First-principles data

Within DFT (r2SCAN), Ac2LiNpS5 [No. 36] is found to have a main component V_zz of the EFG tensor at Li of 0.145 ×10²¹ V/m², an EFG asymmetry parameter η at the Li site of 0.34, a Li quadrupolar coupling magnitude of 0.141 MHz and a highest Li NQR frequency of 0.072 MHz.

Within r2SCAN+rVV10, C6H6Au2N4Sn [No. 15] is found to have a main component V_zz of the EFG tensor at Sn of -68.1 ×10²¹ V/m² and an EFG asymmetry parameter η at the Sn site of 0.03.

IrTeSe4 [C2/m] was studied in r2SCAN+rVV10, where its main component V_zz of the EFG tensor at Te equals 11.5 ×10²¹ V/m² and its EFG asymmetry parameter η at the Te site equals 0.23.

GdIO4 [No. 29] was studied in r2SCAN+rVV10, where its main component V_zz of the EFG tensor at Gd equals 16.7 ×10²¹ V/m², its EFG asymmetry parameter η at the Gd site equals 0.30, its Gd quadrupolar coupling magnitude equals 514 MHz, its highest Gd NQR frequency equals 261 MHz, its main component V_zz of the EFG tensor at I equals -57.0 ×10²¹ V/m² and its EFG asymmetry parameter η at the I site equals 0.13.

LaN2STa [No. 99] was studied in DFT (r2SCAN), where its main component V_zz of the EFG tensor at La equals 4.39 ×10²¹ V/m², its EFG asymmetry parameter η at the La site equals 0.00, its La quadrupolar coupling magnitude equals 21.9 MHz, its highest La NQR frequency equals 4.69 MHz, its main component V_zz of the EFG tensor at Ta equals 39.2 ×10²¹ V/m² and its EFG asymmetry parameter η at the Ta site equals 0.00.

Within r2SCAN+rVV10, ZrTi3Se8 [R-3m] is found to have a main component V_zz of the EFG tensor at Zr of -3.36 ×10²¹ V/m², an EFG asymmetry parameter η at the Zr site of 0.00, a Zr quadrupolar coupling magnitude of 14.3 MHz, a highest Zr NQR frequency of 4.28 MHz, a main component V_zz of the EFG tensor at Ti of -1.96 ×10²¹ V/m² and an EFG asymmetry parameter η at the Ti site of 0.11.

AuBa8O2 [No. 12] was studied in r2SCAN+rVV10, where its main component V_zz of the EFG tensor at O equals 0.87 ×10²¹ V/m², its EFG asymmetry parameter η at the O site equals 0.55, its O quadrupolar coupling magnitude equals 0.538 MHz and its highest O NQR frequency equals 0.153 MHz.

Within DFT (r2SCAN), Ga3Ge2La3Ru [No. 189] is found to have a main component V_zz of the EFG tensor at Ge of -13.3 ×10²¹ V/m², an EFG asymmetry parameter η at the Ge site of 0.00, a Ge quadrupolar coupling magnitude of 63.2 MHz and a highest Ge NQR frequency of 10.5 MHz.

FGaMoO4 [No. 129] was studied in DFT (r2SCAN), where its main component V_zz of the EFG tensor at F equals 14.4 ×10²¹ V/m² and its EFG asymmetry parameter η at the F site equals 0.00.

Al2LaPd2 [No. 139] was studied in DFT (r2SCAN), where its main component V_zz of the EFG tensor at La equals -2.64 ×10²¹ V/m², its EFG asymmetry parameter η at the La site equals 0.00, its La quadrupolar coupling magnitude equals 13.2 MHz, its highest La NQR frequency equals 2.82 MHz, its main component V_zz of the EFG tensor at Pd equals 0.99 ×10²¹ V/m² and its EFG asymmetry parameter η at the Pd site equals 0.00.

Ba2SrZn2P4 [C2/m] was studied in r2SCAN+rVV10, where its main component V_zz of the EFG tensor at Ba equals -1.24 ×10²¹ V/m², its EFG asymmetry parameter η at the Ba site equals 0.63, its Ba quadrupolar coupling magnitude equals 7.10 MHz, its highest Ba NQR frequency equals 3.78 MHz, its main component V_zz of the EFG tensor at Sr equals -4.39 ×10²¹ V/m² and its EFG asymmetry parameter η at the Sr site equals 0.82.

Within DFT (r2SCAN), AlAs2Sc6Se3 [No. 12] is found to have a main component V_zz of the EFG tensor at Al of 2.33 ×10²¹ V/m², an EFG asymmetry parameter η at the Al site of 0.36, an Al quadrupolar coupling magnitude of 8.25 MHz, a highest Al NQR frequency of 2.42 MHz, a main component V_zz of the EFG tensor at As of -0.79 ×10²¹ V/m² and an EFG asymmetry parameter η at the As site of 0.77.

KPS4Sn [No. 14] was studied in DFT (r2SCAN), where its main component V_zz of the EFG tensor at P equals -1.47 ×10²¹ V/m² and its EFG asymmetry parameter η at the P site equals 0.96.

Al2Ge2La [No. 139] was studied in DFT (r2SCAN), where its main component V_zz of the EFG tensor at La equals 2.86 ×10²¹ V/m², its EFG asymmetry parameter η at the La site equals 0.00, its La quadrupolar coupling magnitude equals 14.3 MHz, its highest La NQR frequency equals 3.05 MHz, its main component V_zz of the EFG tensor at Al equals -0.01 ×10²¹ V/m² and its main component V_zz of the EFG tensor at Ge equals 5.33 ×10²¹ V/m².

Fe3InGe2 [P6/mmm] was studied in DFT (r2SCAN), where its main component V_zz of the EFG tensor at Ge equals -15.4 ×10²¹ V/m², its EFG asymmetry parameter η at the Ge site equals 0.00, its Ge quadrupolar coupling magnitude equals 72.8 MHz and its highest Ge NQR frequency equals 12.1 MHz.

Within DFT (r2SCAN), Ge2In2O7 [No. 227] is found to have a main component V_zz of the EFG tensor at In of -11.8 ×10²¹ V/m², an EFG asymmetry parameter η at the In site of 0.00, an In quadrupolar coupling magnitude of 220 MHz, a highest In NQR frequency of 36.6 MHz, a main component V_zz of the EFG tensor at Ge of 1.82 ×10²¹ V/m² and an EFG asymmetry parameter η at the Ge site of 0.00.

Within r2SCAN+rVV10, La3MgAlTe7 [P63] is found to have a main component V_zz of the EFG tensor at La of -6.74 ×10²¹ V/m², an EFG asymmetry parameter η at the La site of 0.68, a La quadrupolar coupling magnitude of 33.6 MHz, a highest La NQR frequency of 6.84 MHz, a main component V_zz of the EFG tensor at Mg of 0.061 ×10²¹ V/m² and an EFG asymmetry parameter η at the Mg site of 0.00.

Na2DyWO4(PO4) [Ibca] was studied in DFT (r2SCAN), where its main component V_zz of the EFG tensor at P equals 1.40 ×10²¹ V/m² and its EFG asymmetry parameter η at the P site equals 0.13.

EuP2Sn2 [No. 166] was studied in r2SCAN+rVV10, where its main component V_zz of the EFG tensor at P equals -2.83 ×10²¹ V/m² and its EFG asymmetry parameter η at the P site equals 0.00.

F4MnSb [No. 141] was studied in r2SCAN+U, where its main component V_zz of the EFG tensor at Mn equals 2.78 ×10²¹ V/m², its EFG asymmetry parameter η at the Mn site equals 0.00, its Mn quadrupolar coupling magnitude equals 22.2 MHz, its highest Mn NQR frequency equals 6.66 MHz, its main component V_zz of the EFG tensor at Sb equals -72.2 ×10²¹ V/m² and its EFG asymmetry parameter η at the Sb site equals 0.00.

Within DFT (r2SCAN), In2Rh3Sn2 [No. 166] is found to have a main component V_zz of the EFG tensor at In of -9.26 ×10²¹ V/m², an EFG asymmetry parameter η at the In site of 0.00, an In quadrupolar coupling magnitude of 173 MHz, a highest In NQR frequency of 28.8 MHz, a main component V_zz of the EFG tensor at Sn of 12.5 ×10²¹ V/m² and an EFG asymmetry parameter η at the Sn site of 0.00.

MnNi12Sb3 [No. 123] was studied in DFT (r2SCAN), where its main component V_zz of the EFG tensor at Mn equals 0.88 ×10²¹ V/m², its EFG asymmetry parameter η at the Mn site equals 0.00, its Mn quadrupolar coupling magnitude equals 7.05 MHz and its highest Mn NQR frequency equals 2.11 MHz.

AlGaV3 [No. 12] was studied in DFT (r2SCAN), where its main component V_zz of the EFG tensor at Ga equals 5.97 ×10²¹ V/m², its EFG asymmetry parameter η at the Ga site equals 0.64, its Ga quadrupolar coupling magnitude equals 24.7 MHz, its highest Ga NQR frequency equals 13.2 MHz, its main component V_zz of the EFG tensor at Al equals -1.86 ×10²¹ V/m² and its EFG asymmetry parameter η at the Al site equals 0.02.

Within r2SCAN+U+rVV10, Br8CrKSn2 [No. 2] is found to have a main component V_zz of the EFG tensor at K of -1.75 ×10²¹ V/m², an EFG asymmetry parameter η at the K site of 0.45, a K quadrupolar coupling magnitude of 2.55 MHz, a highest K NQR frequency of 1.32 MHz, a main component V_zz of the EFG tensor at Cr of 2.51 ×10²¹ V/m² and an EFG asymmetry parameter η at the Cr site of 0.11.

Within DFT (r2SCAN), Pd8SiZn2 [No. 71] is found to have a main component V_zz of the EFG tensor at Zn of -1.03 ×10²¹ V/m², an EFG asymmetry parameter η at the Zn site of 0.13, a Zn quadrupolar coupling magnitude of 3.03 MHz, a highest Zn NQR frequency of 0.906 MHz, a main component V_zz of the EFG tensor at Si of 3.97 ×10²¹ V/m² and an EFG asymmetry parameter η at the Si site of 0.24.

Within DFT (r2SCAN), CaY2 [No. 139] is found to have a main component V_zz of the EFG tensor at Ca of -1.00 ×10²¹ V/m², an EFG asymmetry parameter η at the Ca site of 0.00, a Ca quadrupolar coupling magnitude of 0.991 MHz, a highest Ca NQR frequency of 0.212 MHz, a main component V_zz of the EFG tensor at Y of 3.70 ×10²¹ V/m² and an EFG asymmetry parameter η at the Y site of 0.00.

Within DFT (r2SCAN), Sc5MgAl4 [P4/mmm] is found to have a main component V_zz of the EFG tensor at Mg of 0.88 ×10²¹ V/m², an EFG asymmetry parameter η at the Mg site of 0.00, a Mg quadrupolar coupling magnitude of 4.22 MHz and a highest Mg NQR frequency of 1.27 MHz.

BaAg2SiS4 [I222] was studied in DFT (r2SCAN), where its main component V_zz of the EFG tensor at Si equals 0.50 ×10²¹ V/m², its EFG asymmetry parameter η at the Si site equals 0.05, its main component V_zz of the EFG tensor at S equals 9.25 ×10²¹ V/m², its EFG asymmetry parameter η at the S site equals 0.86, its S quadrupolar coupling magnitude equals 15.5 MHz and its highest S NQR frequency equals 8.66 MHz.

Au3GaSb [P21/m] was studied in DFT (r2SCAN), where its main component V_zz of the EFG tensor at Ga equals -6.28 ×10²¹ V/m², its EFG asymmetry parameter η at the Ga site equals 0.40, its Ga quadrupolar coupling magnitude equals 26.0 MHz, its highest Ga NQR frequency equals 13.3 MHz, its main component V_zz of the EFG tensor at Sb equals -14.4 ×10²¹ V/m² and its EFG asymmetry parameter η at the Sb site equals 0.58.

B14CaMg [No. 74] was studied in DFT (r2SCAN), where its main component V_zz of the EFG tensor at Ca equals 4.00 ×10²¹ V/m², its EFG asymmetry parameter η at the Ca site equals 0.66, its Ca quadrupolar coupling magnitude equals 3.95 MHz, its highest Ca NQR frequency equals 0.807 MHz, its main component V_zz of the EFG tensor at Mg equals -3.45 ×10²¹ V/m² and its EFG asymmetry parameter η at the Mg site equals 0.92.

Within r2SCAN+rVV10, BrO2RbS [No. 59] is found to have a main component V_zz of the EFG tensor at Rb of 1.64 ×10²¹ V/m², an EFG asymmetry parameter η at the Rb site of 0.55, a Rb quadrupolar coupling magnitude of 5.30 MHz, a highest Rb NQR frequency of 2.78 MHz, a main component V_zz of the EFG tensor at S of -17.3 ×10²¹ V/m² and an EFG asymmetry parameter η at the S site of 0.53.

Within DFT (r2SCAN), AgAlAu5 [No. 123] is found to have a main component V_zz of the EFG tensor at Al of 0.47 ×10²¹ V/m², an EFG asymmetry parameter η at the Al site of 0.00, an Al quadrupolar coupling magnitude of 1.67 MHz and a highest Al NQR frequency of 0.500 MHz.